First-principles data

Q: What does r2SCAN+rVV10 give for TiAsTe (space group No. 71)?
A: The elongation of the equilibrium shape is 1.18, the flatness of the equilibrium shape is 1.69, the share of the equilibrium shape on its main form of face is 58 %, the mean surface energy of the equilibrium shape is 0.78 J/m², the formation energy of a 5 nm particle is -0.655 eV per atom and the sphericity of the equilibrium shape is 0.84.

Q: What does r2SCAN+rVV10 give for BiNi₂S (space group No. 51)?
A: The elongation of the equilibrium shape is 1.32, the flatness of the equilibrium shape is 2.72, the share of the equilibrium shape on its main form of face is 57 %, the mean surface energy of the equilibrium shape is 0.49 J/m², the formation energy of a 5 nm particle is -0.161 eV per atom and the sphericity of the equilibrium shape is 0.74.